Simulation summary

Q: What does r2SCAN+U give for a (201)-oriented surface of Al1 Cr7 Nd8 O24 (space group P$\bar{1}$)?
A: The E$_{surf}$ is 1.6 J/m2.

Q: What does r2SCAN+rVV10 give for As1 Bi3 Ga4 (space group I$\bar{4}$2m)?
A: The shear elastic modulus is 29 GPa and the Young's modulus E is 73 GPa.

Q: What does r²SCAN give for Sc6 Se5 Te1 (space group P$\bar{6}$m2)?
A: The magnetic moment per atom is 0.0 μ_B/atom.

Task: estimate the r²SCAN result for Ba1 Cu1 F1 Se1 (space group P4/nmm) (gap: HSE06, wavelength: 589, thickness: 500).
Answer: theoretical Kane energy at the minimum direct band gap 0.00 eV

Task: estimate the r2SCAN with spin-orbit coupling result for S2 Se2 Ta1 Tl3 (space group Fmm2).
Answer: spin splitting at the top of the valence band with the r2SCAN meta-GGA 13 meV, coefficient of the k-linear term in the valence-band-edge spin splitting calculated with r2SCAN 0.40 eV Å, Rashba-like share of the spin pattern at the top of the valence band (r2SCAN meta-GGA) 62 %, r2SCAN share of the spin texture along one axis near the VBM 99 % and overall uniaxial spin fraction at the valence band maximum in r²SCAN 99 %

Task: estimate the r²SCAN result for the (010) surface of Sn3S (space group Pmm2).
Answer: adsorption energy of intact H$_2$O (r²SCAN) -0.29 eV

Q: What does r²SCAN give for a (010)-oriented surface of Co3 Ga1 Mn2 (space group Cmmm)?
A: The adsorption energy of intact NH$_3$ (r²SCAN) is -0.77 eV.

Q: What does r²SCAN give for a (101)-oriented surface of Cu1 Pd1 Sr1 (space group Pnma) (slab: large)?
A: The energy of hydrogen adsorption with the regularized-restored SCAN (r²SCAN) functional is -0.45 eV, the energy of sulfur adsorption with the regularized-restored SCAN (r²SCAN) functional is -2.275 eV and the hydrogen adsorption energy minus sulfur adsorption energy with the r2SCAN meta-GGA functional is 1.83 eV.

Q: What does r²SCAN give for Mn1 Sb1 Zr1 (space group P4/nmm)?
A: The volume is 20 Å^3/atom.

Q: What does r²SCAN give for a (0001)-oriented surface of MgZn2-type DyRe$_2$?
A: The adsorption energy of intact CH$_4$ (r²SCAN) is -0.24 eV.

Q: What does HSE give for I4 Nb1 O1 Tl1 (space group C2)?
A: The theoretical electronic band gap is 1.0 eV.

Q: What does r²SCAN give for a (101)-oriented surface of Ge3 Y1 (space group Cmcm) (remark: perhaps lowered by a distortion)?
A: The E$_{surf}$ is 1.0 J/m2.

Task: estimate the r²SCAN result for a (110)-oriented surface of O3 Sn1 Zr1 (space group I4/m).
Answer: E$_{surf}$ 0.2 J/m2

Task: estimate the RPBE result for Pd5 Sr1 (space group P6/mmm).
Answer: adsorption energy of atomic carbon at the GGA-RPBE level 2.00 eV

Task: estimate the r²SCAN result for a (11$\bar{2}$0)-oriented surface of Al2 Co2 Si1 (space group P$\bar{3}$m1) (without spin polarization).
Answer: E$_{surf}$ 2.1 J/m2

Q: What does HSE06+D3 give for Cd4 S3 Te1 (space group P$\bar{4}$3m)?
A: The volume is 27 Å^3/atom.

Q: What does the study of doping limits (r2SCAN, against HSE06's band edges) give for Ba2 O8 P2 Zn1 (space group P2$_1$/c)?
A: The n-type Fermi-level limit below E$_C$ is 2.16 eV.

Task: estimate the r²SCAN result for Bi1 La7 O48 Rb24 Sb16 (space group P$\bar{3}$m1).
Answer: volume 21 Å^3/atom

Task: estimate the r2SCAN+rVV10 result for 2H-AgCoO$_2$.
Answer: formation energy -1.0 eV/atom

Task: estimate the r2SCAN+rVV10 result for Ba6 H1 O1 Rb2 Sb5 (space group I4/mcm).
Answer: magnetic moment per atom 0.0 μ_B/atom

Task: estimate the HSE result for Ca1 Cl6 Ge2 (space group P2$_1$/c).
Answer: theoretical electronic band gap 4.8 eV

Q: What does LDA give for a (0001)-oriented surface of As1 Te2 Zr2 (space group R$\bar{3}$m)?
A: The work function is 5.2 eV.

Task: estimate the r²SCAN result for a (11$\bar{2}$0)-oriented surface of Ge1 Ti2 (space group P6$_3$/mmc).
Answer: work function 4.2 eV

Task: estimate the r2SCAN+rVV10 result for a (010)-oriented surface of Bi1 In1 K2 (space group Pbcm).
Answer: E$_{surf}$ 0.4 J/m2

Task: estimate the r²SCAN result for the (10-11) surface of Ti11HgB24 (space group R-3m).
Answer: E$_{surf}$ 2.6 J/m2

Task: estimate the r²SCAN result for Mg7 O64 Pb1 Zn56 (space group Cm).
Answer: formation energy -1.8 eV/atom

Task: estimate the r²SCAN result for Cu1 La5 Pb3 (space group P6$_3$/mcm).
Answer: density ρ 7.89 g/cm3, cohesion energy 4.21 eV/atom and electronic DOS g(E$_F$) 0.67 per eV per atom

Task: estimate the r²SCAN result for a (131)-oriented surface of Nb5 Ta7 (space group Cmmm) (remark: on the Ta2Nb side of (131), with the saddle 0.75 eV below the gas).
Answer: H$_2$O dissociation barrier starting from the gas-phase molecule at the r2SCAN level 0.00 eV

Task: estimate the HSE result for As1 Li1 Mg1 (space group F$\bar{4}$3m).
Answer: theoretical electronic band gap 1.9 eV

Q: What does r²SCAN give for a (100)-oriented surface of Ca3 O7 Zr2 (space group Cmcm) (remark: perhaps lowered by a distortion)?
A: The E$_{surf}$ is 1.2 J/m2.

Q: What does r²SCAN give for Fe13 Sb3 (space group Pm$\bar{3}$m)?
A: The density ρ is 8.48 g/cm3, the energy above the convex hull of competing phases is 92 meV per atom, the cohesion energy is 4.18 eV/atom and the electronic DOS g(E$_F$) is 0.75 per eV per atom.

Task: estimate the GGA-PBEsol result for Ru5 Si3 (space group Pbam).
Answer: density ρ 9.60 g/cm3, energy above the convex hull of competing phases 48 meV per atom and electronic DOS g(E$_F$) 0.78 per eV per atom